Computed values

Cu3Sn (Pmmn), D0a structure, axes b < c < a, in tension along [100], other stresses relaxed / DFT (r2SCAN) / volume change at 10.6% tensile strain: 2.8 % / volume change at 11.2% tensile strain: 2.7 % / volume change at 12.5% tensile strain: 2.5 %
InP, substitutional Bi on the In site (BiIn), in the q = 0 charge state / DFT (r2SCAN) / average Bader charge of 4 P atoms 2.7 Å from the defect center: -0.84 e / average Bader charge of 12 In atoms 4.2 Å from the defect center: 0.82 e / average Bader charge of 4 P atoms 4.9 Å from the defect center: -0.82 e
amorphous In-Ga oxide (In:Ga = 2:1), O atom (bonded to 2 In and 1 Ga; 2.63 Å from the defect) at an O vacancy holding one H (charge +1; as H on metal; the missing O was bonded to 2 In and 2 Ga; nearest metals In at 1.9 Å, Ga at 2.0 Å, In at 2.1 Å, Ga at 2.9 Å and Ga at 3.6 Å) / DFT (r2SCAN) (remark: such values missed their lab check; a learned potential made the glass; includes a lasting rearrangement of the glass) / ¹⁷O quadrupole coupling constant (C_Q): 5.04 MHz / asymmetry parameter of the nuclear quadrupole interaction: 0.04
amorphous In-Ga oxide (In:Ga = 1:2), O atom (bonded to 2 In and 1 Ga; 3.75 Å from the defect) at interstitial H (charge -1; as H on metal; nearest metals In at 1.8 Å, In at 1.9 Å, Ga at 2.6 Å, Ga at 3.0 Å and Ga at 3.1 Å) / LAK on r2SCAN geometries (remark: such values missed their lab check; a learned potential made the glass; usually not the lowest form at this charge; includes a lasting rearrangement of the glass) / ¹⁷O quadrupole coupling constant (C_Q): 4.84 MHz
CdTe (F-43m) with Br on 1.56% of the Te sites (2.3×10²⁰ cm⁻³), periodic array of neutral dopants, at the undoped r2SCAN+rVV10 lattice, no spin-orbit coupling / LAK on r2SCAN geometries (remark: not checked against measurements) / scattering potential of the dopant for conduction electrons (product of cell volume and r.m.s. matrix element, wave vector change 0.42 Å⁻¹, 0.82 eV from the band edge): 210 eV Å³
2×1-reconstructed Si0.5Ge0.5(100) surface, one F per dimer atom, etch step (*Ge)2(*GeF)SiF → the surface without it + SiF2(g) (SiF2 leaving, with its neighbour's F), Si site with initial d(Si–F) = 1.59 Å and d(Si–Ge) = 2.38, 2.39, 2.46 Å, 1.22 nm² supercell / RPBE//r2SCAN+rVV10 (remark: r2SCAN+rVV10 missed its lab check on desorption; for the first to leave a perfect terrace; one random arrangement of the alloy) / reaction energy to the separated products: 1.63 eV
surface step Pt(acac)2* + O* → Pt(acac)* + CH3C(O)2CHC(CH3)O* on the platinum (111) surface, acac: acetylacetonate / optB88-vdW//rev-vdW-DF2 (remark: this method puts whole depositions too far uphill) / surface reaction energy ΔE, each adsorbate in its own cell: 0.79 eV
tetragonal SrTiO3(001) exposing a bare SrO surface plane, etch step CH3F(g) → CH3 (on 1 O) + F (on 2 Sr), with the surface's Ti-O parted (CH3F breaking its C-F bond), in-plane supercell area: 1.21 nm2 / transition-state theory on RPBE//r2SCAN+rVV10 (remark: not checked against measurements) / log10 of the rate in s⁻¹ at which a free site reacts over the barrier with the gas at 1 Torr, 25 °C: -29.1 / log10 of the rate in s⁻¹ at which a free site reacts over the barrier with the gas at 1 Torr, 250 °C: -15.6 / log10 of the rate in s⁻¹ at which a free site reacts over the barrier with the gas at 1 Torr, 600 °C: -8.2